[PET-MAD-S 1.6 (machine-learned potential)] α-RbC2N3, (010)-oriented surface, 9.8 Å film: γ_surf = 0.14 J/m^2